Simulation summary

rVV10 gives monoclinic AsFCl2 (Cm) (under 3 GPa pressure) a lowest optical-branch frequency at the BZ center (negative for an imaginary mode) of 87.24 cm-1.